{"formula": "hydrogen interstitial in melt-quenched amorphous InGaZnO4 (270 K/ps)", "case": "168-atom model no. 2", "xc": "HSE06", "remark": "a learned potential made the glass; not checked against measurements; the RPA puts such levels lower in energy", "(+1/-1) CTL below the CBM (minimum-energy site for each charge, hydridic H only at -1) [eV]": -0.84, "(+1/-1) charge transition level below the conduction band minimum, between the most stable site of each charge state [eV]": -0.47}
{"formula": "methylated amorphous SiO2 (a model of SiOCH), with 2.8 Si-CH3 and 1.4 OH per nm²", "case": "reaction [C4H11O3Si]* + Ru(tmm)(CO)3 → [C4H11O3Si]Ru(tmm)(CO)2* + CO (Ru(tmm)(CO)3 = tricarbonyl(trimethylenemethane)ruthenium) at a full inhibitor layer of butyltrihydroxysilane (bound by Si(nBu)(OH)3 → SiC4H11O3* + H*; 2.8 per nm²), 1.45 nm² cell, gas at 10 Pa", "xc": "transition-state theory on HSE06-D3(BJ)//r²SCAN+rVV10", "remark": "not checked against measurements; an unconfirmed saddle; one patch of a glass that a learned potential made; the slab may have a lower form; with estimated vibrations", "log10 of the net rate per site in s⁻¹ at 150 °C, for this reaction in the absence of competing ones": -17.3, "log10 of the net rate per site in s⁻¹ at 250 °C, for this reaction in the absence of competing ones": -14.1, "log10 of the net rate per site in s⁻¹ at 350 °C, for this reaction in the absence of competing ones": -11.9}